Simulation summary

At the PET-MAD-S 1.6 (machine-learned potential) level, wurtzite InN in P6_3mc shows a lowest optical phonon at the zone centre (negative if imaginary) of 87.64 cm⁻¹.

At the PBE0@PBE level, Al1 Ga2 In1 O6 in R3 (uniaxial strain ε = +2% along [1-100]) shows a calculated smallest direct gap of 4.748 eV.